DFT results

formula & symmetry & functional & formation energy per atom [eV atom⁻¹] \\
\hline
ordered Hg₀.₅Cd₀.₅S₀.₅Se₀.₅ & #25 & PET-OMat-S (machine-learned potential) & -0.39 \\
SnAl₂ & #180 & PET-OMat-S (machine-learned potential) & 0.16 \\